PET-OMAD-S (machine-learned potential) run on BeMgSi₂As₄ in I-42m, on the lattice of BeMgGe2As4 finished: frequency of the lowest Γ-point optical mode (negative values denote imaginary frequencies) = 92.57 cm-1
r2SCAN+SOC run on ordered PtSe₁.₂Te₀.₈ in P3m1, +1.5% uniaxial strain along [11-20] finished: density of states within about 0.4 eV of the Fermi energy = 0.316 states/eV per atom